Within N12-SX, Li$_{2}$PbGeS$_{3}$Se [Cmc2$_{1}$] (Cm atomic arrangement with 39% mixed pairs) is found to have a calculated energy gap of 3.00 eV. Within mTASK, CsScTe2 [P63/mmc] is found to have a calculated lowest direct band-gap energy E$_{dir}$ of 2.459 eV. SrSnF6 [R-3m] was studied in DFT (LDA) (remark: doubtful: the cell is unstable against strain in DFT), where its isotropic shear modulus μ (Hill approximation) equals 31.41 GPa, its Young's modulus E in the Hill approximation equals 84.74 GPa, its C$_{11}$ equals 135.4 GPa, its C$_{12}$ equals 77.72 GPa, its C$_{13}$ equals 54.80 GPa and its C$_{33}$ equals 201.2 GPa. Within LMBJ, ScHf$_{2}$NbO$_{8}$ [I$\bar{4}$m2] (at the lattice parameters of AlHf$_{2}$NbO$_{8}$) is found to have a CBM effective mass of 1.46 m_e.